Crystal  Case  Theory  Remark  net spin magnetic moment in charge state -2 [μB]  Closest C–C distance across the vacancy at charge -2 [Å]  Largest Hirshfeld-projected spin on any one atom, an C atom, charge state -2 [μB]
a Si vacancy near the interface of SiO2 on 4H-SiC(1-100)  2.1 Å into the 4H-SiC from interface 2, at a site bonded to 4 C  HSE06  one site in one model  2  3.22  0.56